We ran HSE06 at r2SCAN's lattice on C on Si's site next to O on N's site in β-Si3N4 (P63/m) (charge +1, Cs symmetry) and found that its average C–N bond length over 3 bonds to the defect C is 1.390 Å and its average O–Si bond length over 2 bonds to the defect O is 1.643 Å.